Computed values

| Crystal | Symmetry | Case | Method | EA [eV] |
|---|---|---|---|---|
| Ba3MgSb2O9(10-10) surface | #194 | terminated by Ba2O2 (out of Ba2Sb2O2), with 2 O, 2 Sb (out of Ba2Sb2O2) and 4 O beneath, from the bulk band edges | HSE06 | 0.73 |
| double perovskite Ba2InSbO6(100) surface | - | InSbO4-terminated, with O beneath, from the bulk band edges | r²SCAN | 4.38 |
| Ca4Hf4O11(010) surface | #6 | terminated by 2 O, with 2 Hf, 2 O and Ca2O2 beneath, from the bulk band edges | r²SCAN | 1.57 |
| BaAu2SiTe4(001) surface | #23 | AuTe2-terminated, with BaSi beneath, from the bulk band edges | r²SCAN+rVV10 | 4.46 |